Crystal	Space group	Method	m_e* along c [m0]	Electron effective mass along the b axis [m0]
SnFe₂Br₈	C2/m	r²SCAN+U+rVV10	4.1	37